[ωB97M-V/SMD//B3LYP-D4] Si–C scission (cluster: SiF3-CH3, model for: low-k OSG, etchant: HF, solvent: water), extra explicit waters: 6, etchant: 1 M, mechanism: associative (remark: this method missed its lab check): Gibbs free energy of activation ΔG‡ at 25 °C for the greatest climb from the reactants or any previously reached minimum = 140.1 kJ mol⁻¹, log10(k_Eyring/s⁻¹) per bond at 25 °C with 1 mol/L etchant = -11.7, base-10 logarithm of the second-order rate constant per bond in L/(mol·s) from the Eyring equation at 25 °C and infinite dilution = -11.7
[r2SCAN-D4/SMD//B3LYP-D4] aqueous oxidation of the Si-H bond of Si-H at a corner of a ten-atom cage cut from silicon and capped with H, as on a (111) face (a cluster model of silicon) by H2O2, 3 extra explicit H2O, [etchant] = 1 M, one-step oxidation, not the lowest path found (remark: this method missed its lab check): Gibbs free energy of activation ΔG‡ at 25 °C for the greatest climb from the reactants or any previously reached minimum = 92.3 kJ mol⁻¹